1. CuIr2Ag (P4/mmm, tetragonal): HSEsol DOS within ~0.2 eV of EF 1.118 states/eV per atom, mean carrier speed at the Fermi energy 4.188 10⁵ m/s, elastic tensor component C11 248.7 GPa, elastic tensor component C12 337.5 GPa, elastic tensor component C13 200.0 GPa, elastic tensor component C33 230.7 GPa
2. Cu3Au-type Ir3Zr: GGA-PBEsol DOS within ~0.2 eV of EF 0.691 states/eV per atom, mean carrier speed at the Fermi energy 5.212 10⁵ m/s, polycrystalline shear modulus in the Voigt-Reuss-Hill approximation 166.5 GPa, Hill-averaged Young's modulus 421.1 GPa, elastic tensor component C11 444.8 GPa, elastic tensor component C12 224.9 GPa
3. Hf4NiSi (I422): GGA-PBEsol DOS within ~0.2 eV of EF 1.105 states/eV per atom, polycrystalline shear modulus in the Voigt-Reuss-Hill approximation 36.35 GPa, Hill-averaged Young's modulus 100.3 GPa, elastic tensor component C11 194.3 GPa, elastic tensor component C12 121.5 GPa, elastic tensor component C13 122.7 GPa
4. Lu4C2SSe (P-6m2, hexagonal), lattice parameters set to Sc4C2SSe values: r²SCAN (remark: doubtful: the average over energy may be far from the value at the Fermi level itself, and can even change the other way) DOS within ~0.2 eV of EF 0.071 states/eV per atom
5. V2WS2Se4 (Cm, monoclinic): LDA DOS within ~0.2 eV of EF 0.634 states/eV per atom, maximum spin magnetic moment on a single atom 0.000 Bohr magnetons
6. TaWC2 (Pmm2, orthorhombic): r²SCAN DOS within ~0.2 eV of EF 0.604 states/eV per atom, mean carrier speed at the Fermi energy 3.741 10⁵ m/s
7. Sn2TiSe6 (C2/m): vdW-DF2 DOS within ~0.2 eV of EF 0.431 states/eV per atom
8. Al3Rh2Ni (P-3m1, trigonal): r²SCAN DOS within ~0.2 eV of EF 0.607 states/eV per atom, Drude plasma energy ħω_p averaged over directions 5.440 eV, free-carrier plasma energy in the ab plane 5.477 eV, c-axis Drude plasma frequency 5.365 eV, orientationally averaged ρλ figure of merit 9.409 10⁻¹⁶ Ω m², basal-plane ρλ 9.348 10⁻¹⁶ Ω m²
9. Ru2VTiSi4 (P4/mmm, tetragonal): optB86b-vdW DOS within ~0.2 eV of EF 0.598 states/eV per atom
10. ZnLu2Mg (Fm-3m, cubic): HSE DOS within ~0.2 eV of EF 0.638 states/eV per atom, mean carrier speed at the Fermi energy 4.405 10⁵ m/s, polycrystalline shear modulus in the Voigt-Reuss-Hill approximation 34.61 GPa, Hill-averaged Young's modulus 85.49 GPa, elastic tensor component C11 78.16 GPa, elastic tensor component C12 41.60 GPa
11. Pd2HfLa (P4/mmm, tetragonal): r²SCAN DOS within ~0.2 eV of EF 0.797 states/eV per atom, Drude plasma energy ħω_p averaged over directions 4.958 eV, free-carrier plasma energy in the ab plane 5.439 eV, c-axis Drude plasma frequency 3.818 eV, orientationally averaged ρλ figure of merit 10.97 10⁻¹⁶ Ω m², basal-plane ρλ 9.497 10⁻¹⁶ Ω m²
12. Sc3SeS (P2/m, monoclinic), lattice parameters set to In3SeS values: r2SCAN+SOC DOS within ~0.2 eV of EF 0.803 states/eV per atom
13. Si4C3Ge (Pmm2), at 12 GPa: r²SCAN DOS within ~0.2 eV of EF 0.090 states/eV per atom
14. Ba2Au (R-3m): PBEsol+SOC DOS within ~0.2 eV of EF 0.927 states/eV per atom, mean carrier speed at the Fermi energy 3.635 10⁵ m/s
15. Mg3Au3Ge (R-3m): AM05 DOS within ~0.2 eV of EF 0.333 states/eV per atom
16. RhPtMnHf (F-43m, cubic): OFR2 DOS within ~0.2 eV of EF 0.731 states/eV per atom, mean carrier speed at the Fermi energy 4.791 10⁵ m/s, spin polarization near the Fermi level -14.37 %, maximum spin magnetic moment on a single atom 3.962 Bohr magnetons